Ba₂SrRuSb₂O₆ (P3̄m1) by MACE-MPA-0 (machine-learned potential) (remark: doubtful: the cell and its end members may not have kept one structure) → ΔE_mix vs. P3̄m1 Ba₃RuSb₂O₆ and P3̄m1 Sr₃RuSb₂O₆ -2.229 meV per atom